Computed values

A sheet of Nb2S3Se was studied in PET-MAD-S 1.6 (machine-learned potential), where its ΔH_f equals -1.15 eV atom⁻¹.